formula & case & method & remark & ligand-uptake reaction energy [eV] \\
\hline
F-terminated m-ZrO$_{2}$($\bar{1}$11) (18.0 F nm⁻²) & reaction Zr(SCH3)2* + F* + CH3SH(g) → Zr(SCH3)3* + HF(g) at a top Zr atom (originally bonded to 6 F; already out on the surface, 6.4 Å from its lattice site), in a rebuilt form of the surface, 1.33 nm² cell & r²SCAN+rVV10 & not checked against measurements; a state may be metastable; includes a rearrangement of the surface; the surface has many rebuilt forms, and lower ones may exist; the surface is metastable, as it has a lower form & 0.80 \\
α-AlF$_{3}$(01$\bar{1}$2) carrying one AlF$_{3}$ adspecies & reaction Al(NH2)* + F* + NH3(g) → Al(NH2)2* + HF(g) at the added Al atom (originally bonded to 5 F), 1.92 nm² cell & RPBE//r²SCAN+rVV10 & not checked against measurements & 0.50 \\